Calculated properties

| crystal | symmetry | theory | result |
|---|---|---|---|
| MgRhSb | #62 | r2SCAN meta-GGA | interband ε_2 at 3 eV 12; interband ε_2 at 5 eV 7.7 |
| GdNiIn | #189 | r2SCAN meta-GGA | ρλ along the worst axis 25.1 ×10⁻¹⁶ Ω m²; spin polarization of the current -6 % |
| Na2SnGe2O6(OH)2 | #2 | r2SCAN meta-GGA | elastic constant C45 0.6 GPa; elastic constant C46 -0.5 GPa; elastic constant C56 -2.9 GPa |
| TaNb4Cu4Si4 | #87 | r2SCAN meta-GGA | DOS at the Fermi level 0.27 per eV per atom |
| BiMn2Cl8 | P-1 | r2SCAN+U+rVV10 | maximum integrated spin magnetization within an atomic sphere 4.13 μB |
| YNiRh2 | #166 | r2SCAN meta-GGA | calculated band gap E_g 0.00 eV |
| Ag2AsHSe4 | #1 | r2SCAN meta-GGA | H–Se nearest-neighbor distance 1.48 Å; As–Se nearest-neighbor distance 2.33 Å; Ag–Se nearest-neighbor distance 2.60 Å |
| Ho2(C2O4)(HPO3)2·4H2O | P-1 | r2SCAN meta-GGA | hole eff. mass (10° from c) 5.3 m_0; hole mass m_h at 26 degrees from [1−1−1] 30 m_0 |
| SrIn5 | Cmmm | r2SCAN meta-GGA | volume per atom 27.7 Å3/atom |
| Ga2UBr6 | #14 | r2SCAN+U shifted to the HSE06 gap | n(0) 2.00; electronic part of the relative permittivity (ε_el) 4.01; refractive index at 589 nm 2.08; birefringence Δn at long wavelengths 0.040; 589 nm birefringence 0.046; absorption threshold for vertical transitions at α = 1 μm⁻¹ 3.04 eV |
| C8H10BrNO | #2 | r2SCAN+rVV10 | energy spacing of the two uppermost valence bands 0.05 eV |
| ScV2Ru5B2 | Cmmm | r2SCAN meta-GGA | Sc 3d orbital occupancy per atom 1.8; occupied Sc 3d band center relative to the Fermi level -2.18 eV; V 3d orbital occupancy per atom 3.7; occupied V 3d band center relative to the Fermi level -2.21 eV; Ru 4d orbital occupancy per atom 7.3; occupied Ru 4d band center relative to the Fermi level -2.85 eV |
| Pd2Cu3Zn3 | #47 | r2SCAN meta-GGA | DOS at the Fermi level 0.32 per eV per atom |
| TaGa2 | #141 | r2SCAN meta-GGA | CIELAB lightness L* 79; a* (CIELAB colour) -1; colour coordinate b* 7; chroma C* 7 |
| Ba6Pt2Ag | #146 | r2SCAN meta-GGA | rigidity modulus 8.3 GPa; Young's modulus of elasticity 21.4 GPa; lateral contraction ratio ν 0.29; mass density 5.21 g/cm³; bulk modulus 16.6 GPa; elastic anisotropy (universal index) 0.25 |
| CaMg2Pd2As2 | #166 | r2SCAN meta-GGA | DOS at the Fermi level 0.21 per eV per atom |